{"formula": "ordered Hg0.25Zn0.75Se(11-20)", "sg": "P3m1, trigonal", "case": "t_film = 10.1 Å", "xc": "HSE", "ionization potential [eV]": 6.07}
{"formula": "RuPt5(1 1 0)", "sg": "P4/mmm, tetragonal", "case": "t_film = 5.8 Å", "xc": "HSEsol", "remark": "doubtful: it includes the strain energy of another functional's geometry", "surface energy [J/m²]": 2.56}
{"formula": "DyCuOSe", "sg": "P4/nmm", "xc": "TASK", "remark": "not the ground state", "largest spin moment on one atom [μB]": 4.751}
{"formula": "RbCuO2(1 0 0)", "sg": "Cmcm, orthorhombic", "case": "t_film = 7.3 Å", "xc": "HSE", "electron affinity [eV]": 2.49}
{"formula": "Y2ZnAl", "sg": "P4/mmm, tetragonal", "xc": "r²SCAN", "volume [Å³ per atom]": 23.0}
{"formula": "Zr2MoB6", "sg": "P6/mmm", "case": "(10-10) surface, 13.9 Å film", "xc": "r²SCAN", "surface energy [J/m²]": 2.66}
{"formula": "SrScAgSeTe2", "sg": "Cmcm", "case": "(110) surface, 8.1 Å film", "xc": "vdW-DF3-opt2", "remark": "doubtful: it includes the strain energy of another functional's geometry", "surface energy [J/m²]": 0.65}
{"formula": "C15 lanthanum dialuminide", "case": "indium-on-aluminum substitution (In_Al), 1 of 16 replaced", "xc": "r²SCAN", "substitution energy [eV]": -0.02}
{"formula": "Ta2Ti3C5", "sg": "R-3m, rhombohedral", "case": "germanium-on-carbon substitution (Ge_C) (next to 6 Ti), 1 of 20 replaced", "xc": "r2SCAN+SOC", "remark": "doubtful: it includes the strain energy of another functional's geometry", "substitution energy [eV]": 3.57}
{"formula": "HfRhCuZn", "sg": "F222", "xc": "GGA-PBEsol", "density of states within about 0.4 eV of the Fermi level [states/eV per atom]": 0.531}
{"formula": "YVGe(0 0 1)", "sg": "P4/nmm, tetragonal", "case": "t_film = 7.6 Å", "xc": "r²SCAN", "spin polarisation near the Fermi level [%]": 10.18}
{"formula": "ordered MoVS1.5Se2.5", "sg": "Pm, monoclinic", "case": "bismuth-on-vanadium substitution (Bi_V) (site 2 of 2), 1 of 4 replaced", "xc": "rVV10", "remark": "doubtful", "net spin moment of the cell [μB]": 0.171}
{"formula": "Ca3SiO4Br2(1 1 0)", "sg": "P-1, triclinic", "case": "t_film = 8.8 Å", "xc": "GGA-PBEsol", "calculated smallest direct gap [eV]": 3.696}
{"formula": "GaB2P2Sb", "sg": "P3m1, trigonal", "xc": "r2SCAN+D4", "mean electron effective mass [electron masses]": 0.33}
{"formula": "Al7P5As2", "sg": "R3m, rhombohedral", "case": "germanium-on-arsenic substitution (Ge_As) (site 1 of 2), 1 of 8 replaced", "xc": "HSE", "remark": "doubtful", "calculated widest gap near the Fermi level [eV]": 1.172, "net spin moment of the cell [μB]": 0.000, "largest spin moment on one atom [μB]": 0.000}
{"formula": "PuMn2Si2", "sg": "I4/mmm", "xc": "GGA-PBEsol", "lattice constant a [Å]": 3.810, "lattice constant c [Å]": 10.32, "density [g/cm³]": 9.089, "mean distance to the nearest neighbour [Å]": 2.461, "shortest distance between two atoms [Å]": 2.336}